DFT results

rutile-phase TiO2 ((101) film at -1% biaxial strain, space group P21/c, the ideal rutile cell's axes) was studied in PBEsol on r2SCAN+rVV10 geometries (remark: not checked against measurements), where its mean Z*aa(Ti) equals 6.39 e, its average Born dynamical charge of Ti along b equals 6.34 e, its mean cc component of the Born effective charge tensor of Ti equals 7.60 e, its mean Z*aa(O) equals -3.20 e, its average Born dynamical charge of O along b equals -3.17 e and its mean cc component of the Born effective charge tensor of O equals -3.80 e.